First-principles data

At the DFT-HSE06 level, Li$_{3}$AgIn$_{4}$S$_{8}$ in P$\bar{4}$ shows a calculated SOC-corrected band gap of 2.67 eV.